Simulation summary

K2TaBr6 (Fm-3m) / GGA-PBEsol / energy of formation: -1.4 eV/atom